Computed values

| Compound | Space group | Theory | Remark | Energy of mixing from In3GaPSb3 and Al3GaPSb3 in the Amm2 structure [meV/atom] |
|---|---|---|---|---|
| monoclinic AlIn₂GaPSb₃ | Pm, No. 6 | rev-vdW-DF2 | doubtful: it includes the strain energy of another functional's geometry | 14.77 |